PrGaO3 (Pnma), (112) surface; r2SCAN meta-GGA (remark: 4f levels left out); valence band maximum below the vacuum level 6.56 eV
ScGa3N4 (Pmn2_1), (210) facet; r2SCAN meta-GGA; valence band maximum below the vacuum level 5.18 eV
ZnBeSe2 (Pmc21), (110) surface; r2SCAN meta-GGA; valence band maximum below the vacuum level 6.04 eV
ZnGa4SnSi3O15 (P21/m), (001) surface; r2SCAN meta-GGA; valence band maximum below the vacuum level 8.14 eV
AgAu2Sc3O6 (C2/m), (13-1) surface; r2SCAN meta-GGA; valence band maximum below the vacuum level 5.26 eV
AgBeGaO3 (R3m), (11-20) facet; r2SCAN meta-GGA; valence band maximum below the vacuum level 5.51 eV
K4Pd2GeSi9S24 (P4/n), (100) facet; r2SCAN meta-GGA; valence band maximum below the vacuum level 5.08 eV
Sr3PbSe4 (Cmcm), (010) surface; r2SCAN+rVV10; valence band maximum below the vacuum level 4.79 eV
Li2MgNi3O8 (R-3m), (0001) facet, spin-restricted; r2SCAN meta-GGA; valence band maximum below the vacuum level 4.45 eV
CuBS2 (P41212), (100) surface; r2SCAN+rVV10; valence band maximum below the vacuum level 5.30 eV
Ga2AlRhO6 (P2_1/m), (100) facet; r2SCAN meta-GGA; valence band maximum below the vacuum level 5.51 eV
Ca3(PO4)2 (P2_1/c), (001) facet; r2SCAN meta-GGA; valence band maximum below the vacuum level 7.31 eV
In3BO6 (Pnma), (101) surface; r2SCAN meta-GGA; valence band maximum below the vacuum level 6.94 eV
AuVO4 (C2/c), (010) surface; r2SCAN meta-GGA; valence band maximum below the vacuum level 7.42 eV
In5SbAs2P2 (C2), (30-2) facet; r2SCAN+rVV10; valence band maximum below the vacuum level 5.12 eV
Cs4Bi2O5 (P-1), (01-1) facet; r2SCAN+rVV10; valence band maximum below the vacuum level 3.33 eV